Formula & Space group & Theory & Volume per atom [Å3/atom] \\
\hline
AgNO$_{3}$·H$_{2}$O & No. 1 & r²SCAN+D4 & 11 \\